Simulation summary

r2SCAN+rVV10 run on (201) Na2MgBr4 surface (space group #65) finished: H2O adsorption energy with the functional used in this calculation = -0.79 eV
r2SCAN+rVV10 run on (101) CuHg2GaSe4 surface (space group #121) finished: H2O adsorption energy with the functional used in this calculation = -0.65 eV